amorphous InGaZnO4 of low density (5.24 g/cm³), O atom (bonded to 1 In and 3 Zn; 2.81 Å from the defect) at an O vacancy (charge +2; the missing O was bonded to 1 In, 1 Ga and 1 Zn; nearest metals In at 1.8 Å, Zn at 2.1 Å, Ga at 2.5 Å, Zn at 2.8 Å and Zn at 3.1 Å) by DFT-r2SCAN (remark: such values missed their lab check; a learned potential made the glass; includes a lasting rearrangement of the glass) -> ¹⁷O NMR quadrupolar coupling parameter C_Q 1.78 MHz, EFG asymmetry parameter η 0.73